Computed values

| compound | case | method | remark | result |
|---|---|---|---|---|
| amorphous InGaZnO4 | Zn atom (bonded to 5 O; to 4 O without the defect; 3.25 Å from the defect) at an O vacancy with one H 2.3 Å away (charge -1; as H on metal; the missing O was bonded to 1 In and 2 Ga; the metals nearest to the vacant site are Ga at 1.5 Å, Zn at 1.6 Å, Zn at 2.3 Å, Ga at 2.5 Å and Ga at 3.0 Å) | LAK on r²SCAN geometries | such values missed their lab check; a learned potential made the glass; metals trap two of the electrons, and in HSE06 such forms are almost never as stable as charge +1 | ⁶⁷Zn quadrupole coupling constant (C_Q) 15.9 MHz |
| amorphous In-Zn oxide (In:Zn = 1:1) | Zn atom (bonded to 4 O at 1.91 to 2.05 Å), defect-free, quenched sample 7 | r²SCAN with semicore states | such values missed their lab check; a learned potential made the glass | ⁶⁷Zn quadrupole coupling constant (C_Q) 27.2 MHz |
| amorphous Ga-Zn oxide (Ga:Zn = 2:1) | Zn atom (bonded to 3 O; to 4 O without the defect; 2.09 Å from the defect) at an O vacancy with one H 3.4 Å away (charge +1; as H on metal; the missing O was bonded to 2 Ga and 1 Zn; the metals nearest to the vacant site are Ga at 1.7 Å, Ga at 2.0 Å, Zn at 2.1 Å, Ga at 3.3 Å and Zn at 3.4 Å) | DFT (r2SCAN) | such values missed their lab check; a learned potential made the glass | ⁶⁷Zn quadrupole coupling constant (C_Q) 52.5 MHz; quadrupole asymmetry parameter η 0.48 |
| amorphous In-Zn oxide (In:Zn = 1:5) | Zn atom (bonded to 4 O; 3.86 Å from the defect) at an O vacancy with one H 4.0 Å away (charge -1; as H on metal; the missing O was bonded to 4 Zn; the metals nearest to the vacant site are In at 1.9 Å, Zn at 2.0 Å, Zn at 2.0 Å, Zn at 2.0 Å and In at 3.2 Å) | HSE06 on r²SCAN geometries | such values missed their lab check; a learned potential made the glass; it may ionize in a larger cell; metals trap two of the electrons, and in HSE06 such forms are almost never as stable as charge +1 | ⁶⁷Zn quadrupole coupling constant (C_Q) -8.3 MHz |